crystal; space group; case; method; result
ScBiSb2Se2Te4; -; sheet, -1.5% uniaxial strain along a shortest lattice vector; GGA-PBE; m_e* 0.17 m_e
trigonal intermetallic Au₃Ag₃In₂Sn; P3m1; -; r²SCAN+rVV10; N(E) within ~0.2 eV of E_F 0.352 states/eV per atom